DFT results

With HSE, we obtain for a Ti atom occupying a Hf lattice site neighboring a Mg atom occupying a Hf lattice site (Ti_Hf–Mg_Hf) in ordered Hf0.5Zr0.5O2 (Pc, No. 7) (polar orthorhombic phase, Hf and Zr in alternate (001) planes, charge -1, spin 1/2, about C1 symmetry, nucleus: Mg with 6 O at 2.08 to 2.34 Å, part of the defect, 2.1 Å from the atom with the most spin) (remark: this charge is never the stable one) a CQ(²⁵Mg) of 4.59 MHz, an asymmetry parameter of the electric-field-gradient (EFG) tensor of 0.23, a N↑ − N↓ in the atom's Voronoi cell of -0.005 electrons, a spin-up minus spin-down s occupation in the atom's PAW sphere of -0.001 electrons and a p-orbital spin population in the atom's PAW sphere of -0.001 electrons.